Computed values

| compound | functional | remark | shortest distance to an Cu atom at the most stable adsorption site [angstrom] | adatom height at the lowest-energy site, relative to the outermost atom of the clean surface [angstrom] | net Bader charge at the lowest-energy adsorption site [e] | absolute value of the Hirshfeld-projected spin moment on the adatom, most stable site [μ_B] |
|---|---|---|---|---|---|---|
| a single Mo adatom on Cu(100) with Sb in a quarter of its top layer | r²SCAN+rVV10 | a lower site may have been missed; the adatom is metastable, as it's lower once it enters or rearranges the surface; the added element's arrangement is assumed | 2.53 | 1.40 | 0.43 | 3.98 |